DFT results

Task: estimate the LDA on r²SCAN+rVV10 geometries result for a free-standing (-111) slab of monoclinic (P21/c) HfO₂ with 6 cation layers (no surface passivation, In incorporated on Hf sites of the second cation layer from the top, 2 per 44 Å² cell along with 1 oxygen vacancy) (remark: not checked against measurements; includes a move of the O vacancy to the surface).
Answer: dopant solution energy per In atom, bixbyite In₂O₃ consumed and monoclinic HfO₂ released 0.725 eV per In and change in vacuum-level offset upon doping (face nearer the dopants minus far face) -0.75 eV